DFT results

formula & space group & case & functional & computed bandgap [eV] \\
\hline
AlBNP & P3m1 & - & HSE06@PBE & 2.1 \\
Cd$_{2}$SSe & R3m & +1% biaxial strain in the (0001) plane & PBE+D3(BJ) & 0.7 \\